First-principles data

crystal; method; remark; result
MgAg (100)/Ni₃Ge (100); r²SCAN+rVV10; -; "work per unit area to separate the interface into two free surfaces 3.11 J m-2; shortest nearest-neighbour distance across the interface 2.36 Å; work function difference (MgAg minus Ni₃Ge) -1.62 eV"
Ga₀.₇Y₀.₃O₁.₅–4H-SiC interface; r²SCAN with hybrid band edges; a learned potential made the glass; valence-edge offset (barrier for holes) 2.311 eV